mTASK run on InYSe3 [No. 160], freestanding sheet, 1 layer (remark: doubtful) finished: CBM depth below vacuum = 3.6 eV
hybrid DFT (HSE06) run on Pd3Se4 [C2/m], (001) surface, 11.1 Å film (remark: doubtful: it includes the strain energy of another functional's geometry) finished: surface energy γ = 0.8 J m-2
DFT-LDA run on CuSrBaSi2O7 [No. 4] finished: magnetic moment = 0.1 Bohr magnetons per atom
DFT (r2SCAN) run on zircon-type ScVO4 [I41/amd] finished: C44 = 32.85 GPa, Hill-averaged Poisson ratio = 0.357, longitudinal acoustic velocity (polycrystalline average) = 7.889 km s⁻¹, polycrystalline transverse sound velocity = 3.723 km s⁻¹, Θ_D (elastic) = 547.7 K